Crystal	Case	Method	Computed electronic band gap [eV]
GeSc2SeTe3	2D sheet	HSEsol	0.30